Simulation summary

r²SCAN run on rhombohedral ordered Ga0.375Al0.625As (space group R3m, rhombohedral) (remark: without LO-TO splitting) finished: top optical phonon = 390 cm-1
AM05 run on monoclinic WZn (space group P21/m, monoclinic) (remark: doubtful) finished: mean Fermi velocity = 4.984 10⁵ m/s
HSE06 run on trigonal Al6P5As (space group P3m1, trigonal) finished: calculated band gap = 1.99 eV
HSE06 run on rhombohedral Nb3WO6 (space group R3, rhombohedral) finished: energy of formation = -1.97 eV/atom